First-principles data

crystal & symmetry & system & method & formation energy [eV/atom] \\
\hline
InSb2Se4 & C2/m & C2/m order with 47% unlike pairs & rev-vdW-DF2 & -0.30 \\
rhombohedral Cu3Na2RbP2 & No. 166 & - & PET-OMAD-S (machine-learned potential) & -0.32 \\
hexagonal Cd3NiPdPtZr3 & No. 189 & - & r2SCAN & -0.50 \\
cubic InCr4Mo & No. 216 & - & LDA & 0.12 \\